Simulation summary

At the rev-vdW-DF2 level, loss of one H atom from adsorbed SiHN(CH$_3$)$_2$ to the surface, forming SiN(CH$_3$)$_2$* and H*, on Si-terminated Mo$_3$Si(110) shows a Si-H distance in the transition state (breaking bond) of 2.46 Å, a magnitude of the transition state's imaginary frequency (rigid slab) of 416 cm-1, a net Bader charge on the adsorbate in the transition state of -0.22 e and a zero-point correction to the forward barrier of -0.08 eV.
At the r²SCAN+rVV10 level, the reaction O-H* + Ru(tmm)(CO)3 → O-Ru(CO)3(tmm·H)* (Ru(tmm)(CO)3 = tricarbonyl(trimethylenemethane)ruthenium) at a full inhibitor layer of (dimethylamino)trimethylsilane (bound by SiMe3(NMe2) + H* → SiC3H9* + C2H7N; 2.7 per nm²), less one molecule per cell, on a-Al$_2$O$_3$ with a surface OH coverage of 7.2 per nm² (1.11 nm² surface unit cell) (remark: one patch of a glass that a learned potential made; the slab has a lower form) shows a Bader charge of the reacting Ru atom at the transition state of 0.95 e and a Bader charge of the reacting C atom at the transition state of -0.15 e.
According to ωB97M-V//ωB97X-D3(BJ), the gas-phase dissociation AlMe3(thf) → AlMe2(thf) + CH3 (thf: tetrahydrofuran) (remark: not checked against measurements) has a bond dissociation energy at 0 K of 3.83 eV.
According to harmonic transition-state theory on optB88-vdW//rev-vdW-DF2, the ALD surface step BH$_3$* + F* → BH$_2$* + HF* on Mo(110) with 10.7 nm⁻² of preadsorbed F (1.12 nm² surface supercell) (remark: the same calculation in rev-vdW-DF2 missed its lab check on clean surfaces' barriers; the layer rearranges into a higher form than its reference, and a lower one may exist; an adsorbed state may be short-lived; the layer has a lower arrangement that the search missed) has a log10 of the backward rate constant in s⁻¹ (300 °C, per site at unit coverages) of 6.2.
At the r²SCAN+rVV10 level, the reaction O-ZnEt* + O3 → O-Zn(CH2CH2-OOOH)* (oxidant's insertion; following O-H* + ZnEt2 → O-ZnEt* + C2H6; the grafted Zn is bonded to one O and one OH of the surface) on hydroxylated wz-ZnO(0001) with 5.6 bridging OH per nm² (surface cell area 1.08 nm²) (remark: an electron probably moves on adsorption; its electronic state is in doubt; the polar slab has an unscreened field; the surface has already gained unpaired spins) shows a zero-point correction to the activation barrier (from the adsorbed state) of -0.15 eV and a zero-point correction to the adsorption energy before reaction of 0.03 eV.
At the r2SCAN level, silicon interstitial at the 90° Shockley partial in Si (Fd$\bar{3}$m) (Burgers vector 1/6⟨112⟩, line along ⟨110⟩, glide plane (111), core structure: glide set, with the double-period reconstruction, one defect per 15.4 Å of line) (remark: this method missed its lab check) shows a binding energy to the dislocation (positive if they attract, Fermi level at mid-gap, charge 0 at the core and +2 in the bulk) of 2.04 eV, a binding energy to the dislocation (positive if they attract, charge +1) of 2.00 eV, a binding energy to the dislocation (positive if they attract, charge 0) of 2.16 eV and a binding energy to the dislocation (positive if they attract, charge -1) of 2.45 eV.
According to r²SCAN+rVV10, Rh on pristine free-standing 1L h-BN (single atom) (at its landing site) has a Bader charge of Rh of 0.12 e, a Hirshfeld moment of Rh of 0.94 μB, a net spin moment of 1 μB, a shortest Rh-N distance of 2.12 Å and a shortest Rh-B distance of 2.27 Å.
At the LAK on r²SCAN geometries level, a Zn atom (bonded to 4 O; 3.56 Å from the defect) at an O vacancy (charge +2; the missing O was bonded to 3 In and 1 Ga; nearest metals In at 2.4 Å, In at 2.6 Å, Ga at 2.7 Å, In at 3.0 Å and Zn at 3.6 Å) in low-density amorphous structure of InGaZnO$_4$ at 4.75 grams per cubic centimetre (remark: such values missed their lab check; a learned potential made the glass; the structure isn't a minimum in HSE06; includes a lasting rearrangement of the glass) shows a quadrupole coupling C_Q of ⁶⁷Zn of 20.7 MHz.